DFT results

* Cu1 Mn1 S4 in P2₁/c, no. 14: r²SCAN average net Bader charge per Cu atom 0.67 e, average net Bader charge per Mn atom 1.27 e, average net Bader charge per S atom -0.49 e
* Sr2Pd6GaSn in C2/m: r²SCAN average net Bader charge per Sr atom 1.45 e, average net Bader charge per Pd atom -0.60 e, average net Bader charge per Ga atom 0.36 e, average net Bader charge per Sn atom 0.36 e
* In2 Rh3 Y1 in P3̄m1, no. 164: r²SCAN average net Bader charge per Y atom 1.65 e, average net Bader charge per Rh atom -0.88 e, average net Bader charge per In atom 0.50 e
* Au1 In1 Yb1 in P6̄2m, no. 189: r²SCAN average net Bader charge per Yb atom 1.42 e, average net Bader charge per Au atom -1.46 e, average net Bader charge per In atom 0.03 e
* Ni5(SeO3)4Br2 in P-1: r2SCAN+U average net Bader charge per Ni atom 1.35 e, average net Bader charge per Se atom 2.08 e, average net Bader charge per Br atom -0.62 e, average net Bader charge per O atom -1.16 e
* Ag2 Au1 Ba6 Rh1 in P2₁/c, no. 14: r²SCAN average net Bader charge per Ba atom 1.02 e, average net Bader charge per Rh atom -1.85 e, average net Bader charge per Ag atom -1.41 e, average net Bader charge per Au atom -1.44 e
* Al1 Cu5 Si2 in Pbam, no. 55: r²SCAN average net Bader charge per Cu atom -0.17 e, average net Bader charge per Al atom 1.82 e, average net Bader charge per Si atom -0.48 e
* As3 Ge1 Mn4 in Pmm2, no. 25: r²SCAN average net Bader charge per Mn atom 0.81 e, average net Bader charge per Ge atom -0.61 e, average net Bader charge per As atom -0.88 e
* Al1 In1 Mn1 Te4 in I4̄, no. 82: r2SCAN+rVV10 average net Bader charge per Mn atom 0.96 e, average net Bader charge per In atom 0.82 e, average net Bader charge per Al atom 1.98 e, average net Bader charge per Te atom -0.94 e
* La1 Mg4 in Immm, no. 71: r²SCAN average net Bader charge per La atom 0.56 e, average net Bader charge per Mg atom -0.07 e
* Ag1 Cu1 F4 in C2/c, no. 15: r2SCAN+U average net Bader charge per Ag atom 1.30 e, average net Bader charge per Cu atom 1.45 e, average net Bader charge per F atom -0.69 e
* Ag1 Pt4 Si3 Sr2 in P4̄m2, no. 115: r²SCAN average net Bader charge per Sr atom 1.44 e, average net Bader charge per Pt atom -1.30 e, average net Bader charge per Ag atom -0.03 e, average net Bader charge per Si atom 0.78 e
* Mg2Te3O8 in C2/c: r²SCAN average net Bader charge per Mg atom 1.77 e, average net Bader charge per Te atom 2.37 e, average net Bader charge per O atom -1.33 e
* LaAs in Pm-3m: r2SCAN+rVV10 average net Bader charge per La atom 1.56 e, average net Bader charge per As atom -1.56 e
* As1 Mn1 Ti1 in P6̄2m, no. 189: r²SCAN average net Bader charge per Ti atom 1.29 e, average net Bader charge per Mn atom 0.26 e, average net Bader charge per As atom -1.54 e
* Mg2 Sr3 Zn7 in R3̄m, no. 166: r²SCAN average net Bader charge per Sr atom 1.26 e, average net Bader charge per Mg atom 1.34 e, average net Bader charge per Zn atom -0.92 e